Simulation summary

At the PBE level, B3 AlP (+1.2% [110] uniaxial strain) shows a volume of 21 Å³ per atom.